r2SCAN+rVV10 predicts that a surface Ti atom (bonded to 5 N, and to Cl of the adsorbate; 0.1 Å above the adsorbate-free surface's top heavy atom; one of 2 alike) beside the adsorbed product of the step MoO2Cl* → MoO2* + Cl* (earlier: MoO2Cl2 dissociates at its bond to Cl) on bare, unpassivated (100) TiN (adsorbed at a surface density of 0.86 × 10¹⁴ per cm²) (remark: the product may have lower forms) has a shortest bond length Ti-N of 2.12 Å, a longest bond length Ti-N of 2.23 Å and a bond length Ti-Cl (to the adsorbate) of 2.30 Å.